Simulation summary

Crystal  Case  Functional  Remark  Result
pristine Cu(111)  reaction Ru(PhEt)(Et-chd) → Ru(PhEt)* + Et-chd* (Ru(PhEt)(Et-chd) = (1-ethyl-1,4-cyclohexadiene)(ethylbenzene)ruthenium) at a full inhibitor layer of pyridine (bound by pyridine → C5H4N* + ½ H2; 4.7 per nm²), 1.48 nm² slab cell, gas phase at 10 Pa  transition-state theory on rev-vdW-DF2//r2SCAN+rVV10  not checked against measurements; a surface atom is drawn up, over an unknown barrier; from a constrained structure, not a true saddle; its electronic state is in doubt; with estimated vibrations  log10 of the surface reaction rate constant relative to the adsorbed state, k in s⁻¹, T = 250 °C -21.2
pristine Ru(0001)  reaction [C4H7O]* + HfI4 → I* + [C4H7O]HfI3* at a full inhibitor layer of butanal (bound by butanal → C4H7O* + ½ H2; 3.8 per nm²), 1.57 nm² slab cell, gas phase at 10 Pa  transition-state theory on optB88-vdW//r2SCAN+rVV10  not checked against measurements; from a constrained structure, not a true saddle; the product can fall back, so it assumes a further step that takes 1 s; the top may be a constrained point on the way into the layer; with estimated vibrations  lg(r<sub>net</sub> / s⁻¹) per site, competing pathways excluded, T = 250 °C 1.0
pristine W(110)  reaction C5H7N2* + H2 → IMe + H* at a full inhibitor layer of 1,3-dimethylimidazol-2-ylidene (bound by IMe → C5H7N2* + ½ H2; 3.4 per nm²), 1.48 nm² slab cell, gas phase at 10 Pa  transition-state theory on r2SCAN+rVV10  this method missed its lab check on layers' densities and losses; the loss may only thin the layer; the saddle may be that of another motion  lg(r<sub>net</sub> / s⁻¹) per site, competing pathways excluded, T = 150 °C -13.1; lg(r<sub>net</sub> / s⁻¹) per site, competing pathways excluded, T = 250 °C -7.6; lg(r<sub>net</sub> / s⁻¹) per site, competing pathways excluded, T = 350 °C -4.9; lg(r<sub>net</sub> / s⁻¹) per site, competing pathways excluded, T = 450 °C -3.1
clean TiN (100) facet  reaction RuCpEt(CO)2 → Ru(C5H5)Et(CO)* + CO* (RuCpEt(CO)2 = dicarbonyl(cyclopentadienyl)(ethyl)ruthenium) at a full inhibitor layer of acetic acid (bound by AcOH → C2H3O2* + ½ H2; 5.6 per nm²), 1.78 nm² supercell  r2SCAN+rVV10  an unconfirmed saddle  r‡(Ru–C) for the reacting atoms 3.20 Å; r‡(C–Ti) for the reacting atoms 7.16 Å
bare amorphous HfO<sub>2</sub> surface  reaction Ru(tmm)(CO)3 → Ru(tmm)(CO)2* + CO (Ru(tmm)(CO)3 = tricarbonyl(trimethylenemethane)ruthenium) at a full inhibitor layer of aniline (bound by aniline → C6H6N* + H*; 1.7 per nm²), 1.19 nm² slab cell, gas phase at 10 Pa  transition-state theory on optB88-vdW//r2SCAN+rVV10  not checked against measurements; an unconfirmed saddle; one patch of a glass that a learned potential made; with estimated vibrations  lg(r<sub>net</sub> / s⁻¹) per site, competing pathways excluded, T = 150 °C -13.0; lg(r<sub>net</sub> / s⁻¹) per site, competing pathways excluded, T = 250 °C -10.7; lg(r<sub>net</sub> / s⁻¹) per site, competing pathways excluded, T = 350 °C -9.1
amorphous WO3 with 4.1 OH per nm² (a model of tungsten's native oxide), carrying the product of O-H* + Ru(tmm)(CO)3 → O-Ru(CO)3(tmm·H)*  reaction Ru(CO)3(tmm·H)* + H2 → RuH(CO)3(tmm·H)* + H* (with that H on an atom that held the fragment), 1.46 nm² cell  r2SCAN+rVV10  one patch of a glass that a learned potential made  net Bader charge of the reacting O atom at the TS -1.06 e; net Bader charge of the reacting Ru atom at the TS 0.98 e
amorphous SiO<sub>2</sub> film surface with an areal OH density of 4.1/nm²  reaction O-H* + Ru(EtCp)2 → O-Ru(EtCp)* + EtCpH (Ru(EtCp)2 = bis(ethylcyclopentadienyl)ruthenium) at a full inhibitor layer of bis(dimethylamino)dimethylsilane (bound by SiMe2(NMe2)2 + H* → SiC4H12N* + C2H7N; 2.1 per nm²), less one molecule per cell,, 1.45 nm² slab cell, gas phase at 10 Pa  transition-state theory on ωB97M-V//r2SCAN+rVV10  not checked against measurements; one patch of a glass that a learned potential made; the reference layer relaxed to a lower form; the slab has a lower form; with estimated vibrations  decadic logarithm of the rate constant for release of the gaseous product from the surface in s⁻¹ at 250 °C 7.3; log10 of the reaction probability at 250 °C -21.0
bare Rh(111)  reaction HfCl4 → HfCl3* + Cl* at a full inhibitor layer of butanethiol (bound by BuSH → C4H9S* + ½ H2; 7.0 per nm²), 0.99 nm² cell, gas at 10 Pa  transition-state theory on optB88-vdW//r2SCAN+rVV10  not checked against measurements; a surface atom is drawn up, over an unknown barrier; from a constrained structure, not a true saddle; its electronic state is in doubt; r2SCAN+rVV10's magnetism here may be an artefact; the final products' energy is unknown; the top may be a constrained point on the way into the layer; with estimated vibrations  lg(r<sub>net</sub> / s⁻¹) per site, competing pathways excluded, T = 150 °C -59.3; lg(r<sub>net</sub> / s⁻¹) per site, competing pathways excluded, T = 250 °C -48.1; lg(r<sub>net</sub> / s⁻¹) per site, competing pathways excluded, T = 350 °C -40.4
amorphous Si<sub>3</sub>N<sub>4</sub> bearing 4.3 fluorine atoms and 4.3 NH groups per square nanometer  bis(cyclopentadienyl)ruthenium adsorbed, 1.16 nm² slab cell, gas phase at 10 Pa  transition-state theory on ωB97M-V//r2SCAN+rVV10  not checked against measurements; one patch of a glass that a learned potential made; the slab has a lower form  log10 of the equilibrium fractional coverage by the intact molecule at 250 °C, ignoring reactions -6.2
hydroxylated h-La<sub>2</sub>O<sub>3</sub>(0001) with 10.0 OH nm⁻²  reaction [C6H6N]* + MoCl5 → Cl* + [C6H6N]MoCl4 at a full inhibitor layer of aniline (bound by aniline + OH* → C6H6N* + H2O; 3.3 per nm²), 1.20 nm² slab cell, gas phase at 10 Pa  transition-state theory on rev-vdW-DF2//r2SCAN+rVV10  not checked against measurements; from a constrained structure, not a true saddle; the adsorbed precursor is ionized, so this holds only at about one per cell; the constraint may raise the top; the slab has a lower form; the surface has many forms, and lower ones may exist; with estimated vibrations  k<sub>B</sub> T² d ln k/dT for the reaction from the adsorbed state at 400 °C 0.34 eV; log10 of the surface reaction rate constant relative to the adsorbed state, k in s⁻¹, T = 400 °C 8.6
wurtzite CoO(0001) with 5.7 bridging OH per nm² (a model of cobalt's native oxide), carrying the product of MoO2Cl2 → MoO2Cl* + Cl*  H2 adsorbed, 1.40 nm² supercell  transition-state theory on optB88-vdW//r2SCAN+rVV10  not checked against measurements; this method nearly closes the oxide's gap  log10 k<sub>des</sub> (k<sub>des</sub> in s⁻¹) for desorption of the intact molecule at 150 °C 12.9; log10 k<sub>des</sub> (k<sub>des</sub> in s⁻¹) for desorption of the intact molecule at 250 °C 12.9; log10 k<sub>des</sub> (k<sub>des</sub> in s⁻¹) for desorption of the intact molecule at 350 °C 12.9; log10 k<sub>des</sub> (k<sub>des</sub> in s⁻¹) for desorption of the intact molecule at 450 °C 12.8
bare c-TaN(100) (distorted)  reaction Hf(NMe2)4 → Hf(NMe2)3* + NMe2* (Hf(NMe2)4 = tetrakis(dimethylamido)hafnium) at a full inhibitor layer of (dimethylamino)trimethylsilane (bound by SiMe3(NMe2) → SiC5H14N* + ½ H2; 1.9 per nm²), 1.54 nm² supercell  rev-vdW-DF2//r2SCAN+rVV10  not checked against measurements; its electronic state is in doubt; the ideal slab's distortion is peculiar to this cell; the top is only an upper limit; the top may be a constrained point on the way into the layer; the top of the way in, as none of the reaction's own was located  TS energy relative to separated reactants 0.12 eV; transition-state destabilization by the inhibitor (positive if raised), inhibited minus uninhibited surface at their respective best sites 2.60 eV
hydroxylated w-ZnO(0001) with 5.6 bridging OH nm⁻²  reaction Ru(tmm)(CO)3 → RuC7H6O3* (in which the surface's O-H bond parts; Ru(tmm)(CO)3 = tricarbonyl(trimethylenemethane)ruthenium) at a full inhibitor layer of (dimethylamino)trimethylsilane (bound by SiMe3(NMe2) + H* → SiC3H9* + C2H7N; 2.8 per nm²), less one molecule per cell,, 1.44 nm² supercell  rev-vdW-DF2//r2SCAN+rVV10  not checked against measurements; other bonds change too; the polar slab has an unscreened field  adsorbed-product state energy with respect to the isolated reactants -0.90 eV
amorphous TiO<sub>2</sub> film surface with an areal OH density of 4.1/nm²  reaction O-H* + Ru(EtCp)(NC4H4) → O-Ru(EtCp)* + pyrrole (Ru(EtCp)(NC4H4) = (ethylcyclopentadienyl)(pyrrolyl)ruthenium), 1.46 nm² slab cell, gas phase at 10 Pa  transition-state theory on optB88-vdW//r2SCAN+rVV10  not checked against measurements; one patch of a glass that a learned potential made  decadic logarithm of the rate constant for release of the gaseous product from the surface in s⁻¹ at 250 °C 8.5
Si0.5Ge0.5(100), with OH on each dimer's Si and H on its Ge, on alternate sides of the row  reaction O-H* + MoCl5 → O-MoCl4* + HCl at a full inhibitor layer of (dimethylamino)trimethylsilane (bound by SiMe3(NMe2) + H* → SiC3H9* + C2H7N; 3.3 per nm²), less one molecule per cell,, 1.22 nm² cell  r2SCAN+rVV10  an electron may have moved between the precursor and the surface; one random arrangement of the alloy  r‡(H–Cl) for the reacting atoms 1.39 Å; r‡(Mo–O) for the reacting atoms 2.09 Å; r‡(O–H) for the reacting atoms 1.49 Å; r‡(Mo–Cl) for the reacting atoms 2.66 Å
bare C54-TiSi2(001)  reaction C2H3O2* + H2 → AcOH + H* at a full inhibitor layer of acetic acid (bound by AcOH → C2H3O2* + H*; 3.2 per nm²), 1.57 nm² cell, gas at 10 Pa  transition-state theory on r2SCAN+rVV10  this method missed its lab check on layers' densities and losses; other bonds change too; the slab has a lower form  E<sub>a</sub>,des of the gaseous product at 250 °C (Arrhenius) 0.88 eV; log10(A<sub>des</sub> / s⁻¹) for the gaseous product at 250 °C 17.8; decadic logarithm of the rate constant for release of the gaseous product from the surface in s⁻¹ at 250 °C 9.3